formula, system, functional, remark, a [Å], b [Å], c-axis length [Å], cell volume per formula unit [Å^3], largest departure of a unit-cell angle from 90° [°]
"anatase TiO2:Er (2 Er replacing Ti, 1 O vacancy, 12-formula-unit cell)", "minimum-energy configuration among those examined, symmetry P1, at zero applied stress, ideal anatase axes ordered a ≤ b", r2SCAN+rVV10, not checked against measurements, 3.787, 3.858, 9.996, 36.51, 0.3